formula	space group	system	theory	remark	result	observed
Rb3AlF6	I4/m	-	M06-SX	-	conduction-band effective mass 0.49 mₑ	-
C6H12Se2	P-1	at 2 GPa	M08-HX	-	computed minimum direct band gap 5.213 eV	-
CIN	R3m	under an applied pressure of 1 GPa	DD-RSH-CAM	-	computed energy band gap 7.08 eV	-
BeCu2I4	I-42m	-	DFT (PBEsol)	-	volume 28.6 A^3/atom	-
CuAl2-type FeSn2	-	sheared by +4.5% between the [100] and [001] axes	MVS	-	net magnetic moment μ 0.62 μB/atom	-
Mo3Rh	Pm-3n	-	DFT (r2SCAN)	-	average DOS within approximately ±0.2 eV of the Fermi level 1.226 states/eV per atom	-
Co7Pd	P-6m2	-	MEAM (force field)	-	Voigt–Reuss–Hill shear modulus 100.4 GPa; Young's modulus E in the Hill approximation 264.5 GPa; elastic stiffness coefficient c11 421.4 GPa; elastic stiffness coefficient c12 175.8 GPa; elastic stiffness coefficient c13 156.2 GPa; elastic stiffness coefficient c33 363.0 GPa	-
Pb5S2SeTe2	I4mm	under an applied pressure of 0.5 GPa	DFT (r2SCAN)	-	volume 30.8 A^3/atom	-
SnSeS	P4/mbm	fixed PbSeS cell	DFT (PBEsol)	-	average DOS within approximately ±0.4 eV of the Fermi level 0.130 states/eV per atom	-
Mo3VSe4Te4	Pm	-	OFR2	doubtful: it includes the strain energy of another functional's geometry	E_f -0.51 eV atom⁻¹	-
Cu2CdGeS4	P1	-	DFT (r2SCAN)	-	conduction-band effective mass 0.14 mₑ	-
C4H10N2O4	P212121	-1% (001) biaxial strain	rVV10	-	orientationally averaged effective hole mass (harmonic average) 4.723 mₑ; strain energy 0.237 meV/atom; direction-averaged in-plane stress σip (positive for tension) -0.476 GPa	-
C10H8BrN3O2	P21/m	-	r²SCAN+D3(BJ)	doubtful: the k-points may have missed a band edge, or a crossing of bands	orientationally averaged effective hole mass (harmonic average) 4.803 mₑ	-
CuFePb	P4/nmm	-	PET-OMat-S (machine-learned potential)	-	elastic stiffness coefficient c44 36.26 GPa; isotropic Poisson ratio (VRH) 0.329	-
C15 TaCr2	-	-	PET-OMat-S (machine-learned potential)	-	Voigt–Reuss–Hill shear modulus 74.82 GPa; Young's modulus E in the Hill approximation 203.2 GPa; elastic stiffness coefficient c11 330.5 GPa; elastic stiffness coefficient c12 192.6 GPa; elastic stiffness coefficient c44 79.01 GPa; isotropic Poisson ratio (VRH) 0.358	-
AlB2N2P	P3m1	-	DFT (r2SCAN)	-	E_f -0.73 eV atom⁻¹	-
Sr2CaNBi	P4/mmm	-	HSEsol	-	conduction-band effective mass 0.11 mₑ	-
SiGeS4	I-4	-3% biaxial strain in the (100) plane	DFT (r2SCAN)	-	orientationally averaged effective hole mass (harmonic average) 1.065 mₑ; strain energy 10.66 meV/atom; direction-averaged in-plane stress σip (positive for tension) -2.493 GPa	-
TiMoNi4Ag2	P-4m2	-	PBEsol+DMFT	-	largest persistent d-electron local moment in the paramagnet 2.029 μ_B; instantaneous d-shell moment (maximum over sites) 2.616 μ_B	-
Mg2Zn5S5Se2	R3m	-	SG4	doubtful: it includes the strain energy of another functional's geometry	E_f -0.85 eV atom⁻¹	-
YZrTiNi9	R3m	-2% (0001) biaxial strain	hybrid DFT (HSE06)	-	average DOS within approximately ±0.4 eV of the Fermi level 0.610 states/eV per atom; strain energy 10.97 meV/atom; direction-averaged in-plane stress σip (positive for tension) -7.146 GPa	-
PtNi2	P-3m1	-	DFT (r2SCAN)	-	average DOS within approximately ±0.2 eV of the Fermi level 1.262 states/eV per atom; average Fermi velocity 3.297 10⁵ m/s; spin polarisation of the electronic states near the Fermi level -75.66 %; largest on-site spin moment 0.848 μ_B	-
BaSrZrTiO6	F-43m	-	DFT (r2SCAN)	-	volume 13.4 A^3/atom	-
Ba6Ni5O15	R32	under an applied pressure of 9 GPa	DFT (r2SCAN)	-	length of lattice vector a 9.670 Å; unit-cell parameter c 12.52 Å; density 6.673 g/cc; mean nearest-neighbour distance 2.004 Å; maximum first-shell bond length around barium 2.937 Å; ΔV/V -6.817 %	Ba6Ni5O15 (R32) at ambient pressure: a = 9.889, c = 12.867 Å
Ag7Cu	P4/mmm	+2% (110) biaxial strain	MACE-MPA-0 (machine-learned potential)	-	volume 17.5 A^3/atom	-
MgNb2B6	P6/mmm	-	TPSS	-	E_f -0.59 eV atom⁻¹	-
NaZrPO5	C2/c	+1.2% (001) biaxial strain	DFT (r2SCAN)	doubtful	orientationally averaged effective hole mass (harmonic average) 0.883 mₑ	-
Ge2Sn3C3	Pm	uniaxially strained by +1.5% along [100]	DFT (PBEsol)	-	volume 17.8 A^3/atom	-
V5Ru2Fe	I4/mmm	uniaxially strained by -1% along [001]	DFT (r2SCAN)	-	average DOS within approximately ±0.2 eV of the Fermi level 0.734 states/eV per atom; strain energy 1.622 meV/atom; uniaxial stress (tension positive) -3.848 GPa	-
LaPd4Zn	F-43m	-	SevenNet-0 (machine-learned potential)	-	volume 18.5 A^3/atom	-
ZnH12TeO9	R3	at 3 GPa	mBEEF	-	conduction-band effective mass 1.73 mₑ	-
CsKTl2Se4	I4	-	PBEsol+D3	doubtful: it includes the strain energy of another functional's geometry	energy per atom referenced to the I422-ordered phase with 100% unlike pairs -3.205 meV/atom	-